Within PBEsol, AgCd2GaTe4 (I-42m) is found to have a hole mass (harmonic mean over directions) of 0.130 m_e, a shear modulus (Hill average) of 15.82 GPa, a Young's modulus (Hill average) of 42.47 GPa, an elastic constant C11 of 58.27 GPa and an elastic constant C12 of 38.11 GPa.
Within r2SCAN, BaSrSn2Se4 (P2/m, #10) (remark: doubtful) is found to have a hole mass (harmonic mean over directions) of 0.335 m_e.